| crystal | system | method | remark | mean ¹H A_iso over 4 sites [MHz] | minimum isotropic ¹H hyperfine coupling constant over 4 sites [MHz] | maximum ¹H Fermi contact term among 4 sites [MHz] | 1σ scatter of the ¹H Fermi contact coupling over 4 sites [MHz] |
|---|---|---|---|---|---|---|---|
| InGaZnO4 in a low-density amorphous state at 4.75 g/cm³ | H that isn't a hydroxyl's at an O vacancy holding two H (charge +1; with a neutral H atom or a hole on O) | r²SCAN | not checked against measurements; a learned potential made the glass; such forms are almost never the stable ones; some sites aren't minima in HSE06; some sites ionize in HSE06 | 584 | 21 | 1088 | 568 |